Simulation summary

At the DFT-PBEsol level, the neutral N vacancy (V_N) (next to 1 Si) in rhombohedral ZrGe3Si2N8 (R-3m, rhombohedral) (calculated in a cell of 28 atoms) shows a largest shift of a host atom of 0.335 Å.

At the rVV10 level, a sheet of MgSiTe3 (R3m) (3 layers) shows a cleavage energy of 0.4 J/m².

According to r2SCAN+D3(BJ), a sheet of beta-InSe (P63/mmc) (2 layers) (remark: doubtful) has a hole mass (harmonic mean over directions) of 3.405 m_e.

According to rVV10, As substituting for S in TlGaSSe (P-6m2) (1 in 8) (remark: doubtful) has a net spin moment of the cell of 0.330 μB and a largest spin moment on one atom of 0.031 μB.